Calculated properties

r²SCAN predicts that ordered Zr$_{0.6}$Ti$_{0.4}$N [C2/m] (+6.75% shear strain between [001] and [010]) has a D(E) averaged from about 0.2 eV below to about 0.2 eV above E$_{F}$ of 0.384 states/eV per atom, an E(ε) − E(0) of 29.86 meV atom⁻¹ and a stress in shear of 12.73 GPa.
PBEsol gives B$_{6}$Cr$_{2}$Th [Immm] (-3% uniaxial strain along [001], other dimensions held) a D(E) averaged from about 0.2 eV below to about 0.2 eV above E$_{F}$ of 0.341 states/eV per atom, an E(ε) − E(0) of 15.91 meV atom⁻¹ and a uniaxial stress (tension positive) of -18.92 GPa.
PBE predicts that KMo$_{2}$O$_{6}$Y [P4/mmm] has a D(E) averaged from about 0.2 eV below to about 0.2 eV above E$_{F}$ of 0.385 states/eV per atom.
PBEsol gives RuSi (ruthenium monosilicide) [P6$_{3}$/mmc] a D(E) averaged from about 0.2 eV below to about 0.2 eV above E$_{F}$ of 0.544 states/eV per atom and a ⟨v$_{F}$⟩ of 2.382 10⁵ m/s.